Computed values

Task: estimate the r²SCAN result for the Si-Ca pair (Si_Hf–Ca_Hf) in baddeleyite-type HfO2 (charge -2, C1 symmetry, local vibrational mode: the 2nd highest of 2) (remark: the structure may be metastable in r2SCAN).
Answer: share of the mode's kinetic energy (on an O 1.67 Å from the defect's Si, the higher in share of 2 such) 0.35, share of the mode's kinetic energy (on an O 1.67 Å from the defect's Si, the lower in share of 2 such) 0.31 and share of the mode's kinetic energy (on the defect's Si) 0.22

Task: estimate the r²SCAN result for the H-C pair (H_i–C_i) in cubic diamond (C) (charge -1, Cs symmetry, local vibrational mode: the 5th highest of 7 found about its light atoms, mostly of atoms other than the defect's H and C).
Answer: share of the mode's kinetic energy (on a C 1.31 Å from the defect's C) 0.53, share of the mode's kinetic energy (on a nearby C, the higher in share of 2 such) 0.20, share of the mode's kinetic energy (on a nearby C, the lower in share of 2 such) 0.15 and share of the mode's kinetic energy (on the defect's H) 0.07

Q: What does r²SCAN give for C on Al's site next to Zn on Al's site in alpha-Al2O3 in R-3c (charge 0, C1 symmetry, local vibrational mode: the highest of 3)?
A: The share of the mode's kinetic energy (on the defect's C) is 0.74, the share of the mode's kinetic energy (on an O 1.27 Å from the defect's C) is 0.19, the share of the mode's kinetic energy (on an O 1.30 Å from the defect's C) is 0.04 and the angle of the motion from the c axis (for the defect's C) is 87 degrees.

Task: estimate the r²SCAN result for B on Si's site next to interstitial C in 4H-SiC in P63mc (4H polytype, charge +1, Cs symmetry, local vibrational mode: the 3rd highest of 5).
Answer: share of the mode's kinetic energy (on the defect's B) 0.50, share of the mode's kinetic energy (on a C 1.57 Å from the defect's B, the higher in share of 2 such) 0.23, share of the mode's kinetic energy (on a C 1.57 Å from the defect's B, the lower in share of 2 such) 0.22 and angle of the motion from the c axis (for the defect's B) 90 degrees

Q: What does r²SCAN give for the O-H pair (O_i–H_i) in diamond-cubic Ge in No. 227 (at the measured lattice, charge +1, C2 symmetry, local vibrational mode: the highest of 5, mainly a stretch of O-H)?
A: The share of the mode's kinetic energy (on the defect's H) is 0.94, the share of the mode's kinetic energy (on the defect's O) is 0.06 and the angle of the motion from a ⟨110⟩ direction (for the defect's H) is 0 degrees.

Task: estimate the r²SCAN result for the C-Al pair (C_i–Al_Si) in Si-I (charge -1, Cs symmetry, local vibrational mode: the highest of 3).
Answer: share of the mode's kinetic energy (on the defect's C) 0.83, share of the mode's kinetic energy (on a Si 1.78 Å from the defect's C) 0.07, share of the mode's kinetic energy (on a Si 1.75 Å from the defect's C) 0.06, share of the mode's kinetic energy (on a Si 1.80 Å from the defect's C) 0.03 and angle of the motion from a ⟨111⟩ direction (for the defect's C) 9 degrees

Q: What does r²SCAN give for a H interstitial defect (H_i) in cubic AlAs (charge -1, C2v symmetry, local vibrational mode: the 2nd highest of 4) (remark: the cell may be too small)?
A: The share of the mode's kinetic energy (on the defect's H) is 0.98 and the angle of the motion from a ⟨100⟩ direction (for the defect's H) is 2 degrees.

Task: estimate the r²SCAN result for a C-on-Si substitution (C_Si) in beta-Si3N4 (charge 0, Cs symmetry, local vibrational mode: the 2nd highest of 3, in a phonon gap) (remark: may lie within the host's longitudinal optical band).
Answer: share of the mode's kinetic energy (on an N 1.53 Å from the defect's C) 0.25, share of the mode's kinetic energy (on an N 1.54 Å from the defect's C, the highest in share of 3 such) 0.14, share of the mode's kinetic energy (on the defect's C) 0.11, share of the mode's kinetic energy (on a nearby Si) 0.11, share of the mode's kinetic energy (on an N 1.54 Å from the defect's C, the 2nd highest in share of 3 such) 0.05 and share of the mode's kinetic energy (on an N 1.54 Å from the defect's C, the 3rd highest in share of 3 such) 0.04

Task: estimate the r²SCAN result for the H-Al pair (H_i–Al_Ti) in anatase (TiO2) (charge 0, C1 symmetry, local vibrational mode: the 2nd highest of 2, a bend or wag of H across its bond to O).
Answer: share of the mode's kinetic energy (on the defect's H) 0.85, share of the mode's kinetic energy (on an O 0.98 Å from the defect's H) 0.05 and angle of the motion from the c axis (for the defect's H) 83 degrees

Q: What does r²SCAN give for the H-S pair (H_i–S_O) in quartz (SiO2) in No. 154 (charge +1, C1 symmetry, local vibrational mode: the highest of 2, mainly a stretch of S-H)?
A: The share of the mode's kinetic energy (on the defect's H) is 0.97, the share of the mode's kinetic energy (on an S 1.36 Å from the defect's H) is 0.03 and the angle of the motion from the c axis (for the defect's H) is 45 degrees.

Q: What does r²SCAN give for a H interstitial defect (H_i) in β-Ga2O3 in No. 12 (charge +1, Cs symmetry, local vibrational mode: the 2nd highest of 3, a bend or wag of H across its bond to O)?
A: The share of the mode's kinetic energy (on the defect's H) is 0.96 and the share of the mode's kinetic energy (on an O 1.06 Å from the defect's H) is 0.03.

Q: What does r²SCAN give for the H-Si pair (H_i–Si_Ga) in CuAu-I ordered In0.5Ga0.5As in No. 115 (In and Ga in alternate (001) planes (the real alloy is mostly random), charge 0, Cs symmetry, local vibrational mode: the highest of 5, mainly a stretch of Si-H)?
A: The share of the mode's kinetic energy (on the defect's H) is 0.97, the share of the mode's kinetic energy (on the defect's Si) is 0.03 and the angle of the motion from the c axis (for the defect's H) is 52 degrees.

Q: What does r²SCAN give for the C-C pair (C_O–C_O) in bixbyite In2O3 (charge +4, C1 symmetry, local vibrational mode: the 3rd highest of 6 found about its light atoms) (remark: further local modes may be missing)?
A: The share of the mode's kinetic energy (on an O 1.34 Å from the defect's C, the higher in share of 2 such) is 0.34, the share of the mode's kinetic energy (on an O 1.34 Å from the defect's C, the lower in share of 2 such) is 0.31, the share of the mode's kinetic energy (on the defect's C nearest to C) is 0.29, the share of the mode's kinetic energy (on the defect's C nearest to O) is 0.05 and the angle of the motion from a ⟨111⟩ direction (for the defect's C nearest to C) is 18 degrees.

Task: estimate the r²SCAN result for B on Si's site next to a vacancy of N in Si2N2O in Cmc21 (charge 0, C1 symmetry, local vibrational mode: the highest of 2, mainly a stretch of O-B) (remark: may lie within the host's longitudinal optical band).
Answer: share of the mode's kinetic energy (on the defect's B) 0.49, share of the mode's kinetic energy (on an O 1.38 Å from the defect's B) 0.24 and share of the mode's kinetic energy (on an N 1.47 Å from the defect's B) 0.03

Q: What does r²SCAN give for the H-Ta pair (H_i–Ta_Zr) in baddeleyite (ZrO2) (charge 0, C1 symmetry, local vibrational mode: the 2nd highest of 3)?
A: The share of the mode's kinetic energy (on the defect's H) is 0.95 and the share of the mode's kinetic energy (on an O 2.14 Å from the defect's H) is 0.03.

Q: What does r²SCAN give for the H-Li pair (H_i–Li_Ga) in wurtzite GaN in No. 186 (charge -1, C3v symmetry, local vibrational mode: the 5th highest of 6, 2-fold degenerate, in a phonon gap)?
A: The share of the mode's kinetic energy (on a Ga 2.65 Å from the defect's Li, the 3rd highest in share of 3 such) is 0.05, the share of the mode's kinetic energy (on a nearby Ga, the highest in share of 3 such) is 0.03, the share of the mode's kinetic energy (on a nearby Ga, the 2nd highest in share of 3 such) is 0.03, the share of the mode's kinetic energy (on a nearby Ga, the 3rd highest in share of 3 such) is 0.03 and the share of the mode's kinetic energy (on the defect's H) is 0.03.

Q: What does r²SCAN give for the H-vacancy pair (H_i–Vac_Zr) in ordered Hf0.5Zr0.5O2 in No. 7 (polar orthorhombic phase, Hf and Zr in alternate (001) planes, charge -3, C1 symmetry, local vibrational mode: the 2nd highest of 2, a bend or wag of H across its bond to O)?
A: The share of the mode's kinetic energy (on the defect's H) is 0.82 and the share of the mode's kinetic energy (on an O 0.97 Å from the defect's H) is 0.12.

Task: estimate the r²SCAN result for the vacancy-Si pair (Vac_In–Si_Ga) in Ga1 In1 O4 Zn1 in No. 10 (Ga and Zn ordered in rows, charge -2, C1 symmetry, local vibrational mode: the 2nd highest of 4, mainly a stretch of O-Si).
Answer: share of the mode's kinetic energy (on an O 1.64 Å from the defect's Si) 0.55 and share of the mode's kinetic energy (on the defect's Si) 0.39

Task: estimate the r²SCAN result for a H interstitial defect (H_i) in 2H-WS2 in No. 194 (2H polytype, at the measured lattice, charge 0, Cs symmetry, local vibrational mode: the 3rd highest of 4, a bend or wag of H across its bond to S).
Answer: share of the mode's kinetic energy (on the defect's H) 0.97 and angle of the motion from the c axis (for the defect's H) 88 degrees

Q: What does r²SCAN give for the H-P pair (H_i–P_Si) in zinc-blende Si0.5Ge0.5 (an ordered alloy, charge 0, C3v symmetry, local vibrational mode: the 2nd highest of 2, a bend or wag of H across its bond to P, 2-fold degenerate) (remark: may depend on the cell's size and k-points)?
A: The share of the mode's kinetic energy (on the defect's H) is 0.98.

Task: estimate the r²SCAN result for the H-Al pair (H_i–Al_Y) in bixbyite Y2O3 (charge +1, C1 symmetry, local vibrational mode: the 2nd highest of 6, a bend or wag of H across its bond to O) (remark: the structure may be metastable in r2SCAN).
Answer: share of the mode's kinetic energy (on the defect's H) 0.95, share of the mode's kinetic energy (on the defect's Al) 0.02 and angle of the motion from a ⟨100⟩ direction (for the defect's H) 6 degrees

Q: What does r²SCAN give for the N-H pair (N_i–H_i) in wurtzite AlN in No. 186 (charge -2, Cs symmetry, local vibrational mode: the highest of 4)?
A: The share of the mode's kinetic energy (on the defect's H) is 0.98 and the angle of the motion from the c axis (for the defect's H) is 90 degrees.

Q: What does r²SCAN give for Li on Zn's site next to N on O's site in wurtzite ZnO in P63mc (charge -1, C3v symmetry, local vibrational mode: the 2nd highest of 4, 2-fold degenerate, in a phonon gap)?
A: The share of the mode's kinetic energy (on an O 1.93 Å from the defect's Li, the highest in share of 3 such) is 0.15, the share of the mode's kinetic energy (on an O 1.93 Å from the defect's Li, the 2nd highest in share of 3 such) is 0.14, the share of the mode's kinetic energy (on the defect's Li) is 0.12, the share of the mode's kinetic energy (on the defect's N) is 0.12, the share of the mode's kinetic energy (on an O 1.93 Å from the defect's Li, the 3rd highest in share of 3 such) is 0.07 and the share of the mode's kinetic energy (on a nearby Zn, the highest in share of 4 such) is 0.04.